r²SCAN+rVV10 predicts that In7Te10 [R32] has a CB to CB+1 separation ΔE at the CBM k-point of 0.35 eV, a minimum energy spacing between the highest and second-highest valence bands near the band edge of 0.10 eV, a hole effective mass in the lightest direction of 2.73 m_e, a highest hole effective mass in any crystal direction of 2.75 m_e, an abs(Ev↑ − Ev↓) of 0.00 eV and a splitting between the top two valence bands at the VBM of 0.27 eV.
HSE06, intrinsic part, bands filled at 300 K gives zincblende mercuric selenide [F-43m] a σSH (HSE06) of -6 ħ/e S/cm and an unconventional spin Hall conductivity (HSE06, spin polarisation along the spin flow) of 0 ħ/e S/cm.
DFT (r2SCAN) gives Ba3Pd6Tl5 [Immm] a bulk modulus of 57 GPa.
DFT (r2SCAN) predicts that the (110) surface of RuBe4 [Cmcm] has a surface formation energy of 2.37 J/m^2.
DFT (r2SCAN) predicts that Ba5Nb4O15 [P-3m1] has a bulk modulus of 122 GPa.
DFT (r2SCAN) gives Sr3Ru2O9 [P-1] a G-modulus of 30 GPa and a Young's modulus of 77 GPa.
DFT (r2SCAN) gives the (0001) facet of Ba2Mg(BO3)2 [R-3m] a surface formation energy of 0.44 J/m^2.
r²SCAN+rVV10 predicts that AgNbS2 [P63/mmc] has a bulk modulus of 103 GPa.
DFT (r2SCAN) gives Ti5Si3N [P63/mcm] a density of 4.59 g/cm3, an energy relative to the most stable decomposition products of -23 meV/atom, an E_coh of 5.79 eV/atom and a DOS at EF of 0.43 per eV per atom.
hybrid DFT (HSE06) gives GaGeO3 [P-31m] a total magnetic moment per atom of 0.00 Bohr magnetons per atom.
DFT (r2SCAN) gives Hf3Ti2Al3 [R-3m] a formation energy of -0.30 eV/atom.
DFT (r2SCAN) predicts that Mg2Pd5Te [Pbam] has an energy width of the hyperbolic regime of 0.00 eV, a CIE 1976 a,b chroma of 5.6, a L* value of 81, a colour coordinate a* of -2, a b* of 5 and a lowest plasma energy ħω_p over all polarisations of 3.76 eV.